## platinum diffusion via O–Si⁴⁺–O around site 18 in model G of the -0.1%-strained SiO2/Si(110) interface (∠Si–O–Si = 137° and 153°)
PET-MAD (a learned potential) results
energy change in the hop: 1.34 eV
migration barrier: 2.39 eV

## variant 2 of the Ru (10-14) GB
LDA (SIESTA, unrelaxed, basis: double-ζ polarised) results
specific resistance: 0.5093 fΩ m²

## P-doped Ir Σ9(221) grain boundary (interstitial site 2)
PET-MAD (a learned potential) results
segregation energy per defect: -1.16 eV
boundary energy: 0.331 J/m²
excess volume: 0.796 Å

## a (21-30) grain boundary in Ru, second form, with S in hole 1
PET-MAD (a learned potential) results
segregation energy per defect: -1.42 eV
boundary energy: 0.869 J/m²
excess volume: 0.593 Å